First-principles data

Q: What does PBE+D3(BJ) give for an ultrathin sheet of S1 Se1 Sn1 (#12) (N = 2 layers) (remark: doubtful)?
A: The reciprocal of the direction-averaged inverse hole effective mass is 0.396 m₀.

Task: estimate the AM05 result for Cd3 S3 Se2 Zn2 (#160).
Answer: reciprocal of the direction-averaged inverse hole effective mass 0.354 m₀

Q: What does DFT-PBEsol give for Ba2 Hf3 O12 Sr2 Zr1 (#99) (remark: doubtful)?
A: The reciprocal of the direction-averaged inverse hole effective mass is 1.189 m₀.

Q: What does SCAN give for Al3 Ga2 In1 N6 (#8) (remark: doubtful)?
A: The reciprocal of the direction-averaged inverse hole effective mass is 0.679 m₀.

Task: estimate the DFT-PBE result for K1 O3 Rb1 Sn2 (#166).
Answer: reciprocal of the direction-averaged inverse hole effective mass 0.235 m₀, Hill-averaged shear modulus GH 18.00 GPa, Hill Young's modulus EH 44.02 GPa, elastic stiffness coefficient c11 77.01 GPa, elastic stiffness coefficient c12 19.51 GPa and elastic stiffness coefficient c13 4.45 GPa

Q: What does DFT-r2SCAN give for Bi4 O4 Se1 Te1 (#65)?
A: The reciprocal of the direction-averaged inverse hole effective mass is 0.431 m₀, the Hill-averaged shear modulus GH is 32.15 GPa, the Hill Young's modulus EH is 85.37 GPa and the highest Gamma-point phonon wavenumber of the calculated cell is 458.2 cm-1.

Q: What does DFT-PBEsol give for C2 O8 Si1 Sn1 (#44)?
A: The reciprocal of the direction-averaged inverse hole effective mass is 2.536 m₀, the Hill-averaged shear modulus GH is 35.71 GPa, the Hill Young's modulus EH is 95.57 GPa, the highest Gamma-point phonon wavenumber of the calculated cell is 2401 cm-1, the νH is 0.338 and the aggregate compressional wave velocity VP is 6.374 km s⁻¹.

Task: estimate the DFT-PBEsol result for Hf2 O12 Si2 Sn1 Zr1 (#5) (remark: doubtful).
Answer: reciprocal of the direction-averaged inverse hole effective mass 3.073 m₀

Task: estimate the DFT-r2SCAN result for Al1 Ga1 In1 O6 Sc1 (#146) (remark: doubtful).
Answer: reciprocal of the direction-averaged inverse hole effective mass 2.220 m₀

Task: estimate the DFT-r2SCAN result for Ca2 Mo1 O8 W1 (#82) (remark: doubtful).
Answer: reciprocal of the direction-averaged inverse hole effective mass 2.041 m₀

Task: estimate the PBE+D3(BJ) result for an ultrathin sheet of 2H-WSSe (N = 3 layers).
Answer: reciprocal of the direction-averaged inverse hole effective mass 1.006 m₀

Task: estimate the DFT-PBEsol result for Cd4 Hg1 Te5 (#44) (remark: doubtful: the gap is so narrow that the bands may be inverted).
Answer: reciprocal of the direction-averaged inverse hole effective mass 0.076 m₀

Q: What does DFT-r2SCAN give for C1 O6 Si2 (#21) (remark: doubtful)?
A: The reciprocal of the direction-averaged inverse hole effective mass is 2.442 m₀.

Q: What does DFT-r2SCAN give for Mg1 O4 Zn3 (#6)?
A: The reciprocal of the direction-averaged inverse hole effective mass is 0.780 m₀.

Task: estimate the rev-vdW-DF2 result for an ultrathin sheet of S1 Se1 Sn2 (#38) (N = 4 layers) (remark: doubtful).
Answer: reciprocal of the direction-averaged inverse hole effective mass 0.290 m₀

Q: What does GLLB-SC give for an ultrathin sheet of Mo2 S1 Se2 Te1?
A: The reciprocal of the direction-averaged inverse hole effective mass is 0.616 m₀.

Q: What does DFT-r2SCAN give for TiGeO4 (Cmmm)?
A: The reciprocal of the direction-averaged inverse hole effective mass is 1.666 m₀.

Q: What does GLLB-SC give for SnSi2Ge3 (Imm2)?
A: The reciprocal of the direction-averaged inverse hole effective mass is 0.109 m₀.

Task: estimate the DFT-PBE result for In1 N2 Y1 (#156).
Answer: reciprocal of the direction-averaged inverse hole effective mass 2.547 m₀

Task: estimate the DFT (LDA) result for Mo1 Se3 Te3 W2 (#8).
Answer: reciprocal of the direction-averaged inverse hole effective mass 1.280 m₀

Q: What does r²SCAN+rVV10 give for an ultrathin sheet of 2H-SnS2 (#164) (N = 2 layers)?
A: The reciprocal of the direction-averaged inverse hole effective mass is 0.447 m₀.

Q: What does DFT-PBE give for Ga2 In3 P5 (#44)?
A: The reciprocal of the direction-averaged inverse hole effective mass is 0.145 m₀.

Q: What does PBE+D3(BJ) give for Sn2S3Se (C2/m) (remark: doubtful)?
A: The reciprocal of the direction-averaged inverse hole effective mass is 0.426 m₀.

Q: What does DFT-PBE give for Y4O4TeSe (Cmmm)?
A: The reciprocal of the direction-averaged inverse hole effective mass is 0.556 m₀, the Hill-averaged shear modulus GH is 33.95 GPa, the Hill Young's modulus EH is 89.41 GPa, the highest Gamma-point phonon wavenumber of the calculated cell is 590.9 cm-1, the νH is 0.317 and the aggregate compressional wave velocity VP is 4.769 km s⁻¹.